Co4 Si1 [P-1]
functional: r2SCAN
volumetric mass density: 8.23 g/cm3
energy above the convex hull of competing phases: 73 meV/atom
atomisation energy per atom: 4.83 eV per atom
N(EF): 0.73 per eV per atom

Al1 C6 Ga2 Zr4 [P63/mmc], ISPIN = 1
functional: r2SCAN
atomic volume: 12.5 Å^3/atom

yttrium borate [Cmcm]
functional: G0W0 from r²SCAN
bandgap calculated with G0W0: 8.25 eV

(010)-oriented barium metatantalate surface [Pmma]
functional: r2SCAN
surface energy per unit area: 1.18 J m⁻²

(131)-oriented Ga1 S2 Tb3 surface [C2/m]
functional: r2SCAN
surface energy per unit area: 0.77 J m⁻²

Na2SnSe3 [Cc], (100) surface
functional: r²SCAN+rVV10
remark: may be polar
surface energy per unit area: 0.38 J m⁻²

Sr2CuAl7 [P-4m2], interstitial H
functional: r2SCAN
interstitial hydrogen binding energy: 0.18 eV
partial atomic volume of a single added H atom: 3.2 Å^3
H-induced change in net cell magnetic moment (one atom added): 0.00 μ_B

(001)-oriented Ge2 Li2 Pr1 surface [I4/mmm]
functional: r2SCAN
vacuum work function: 1.63 eV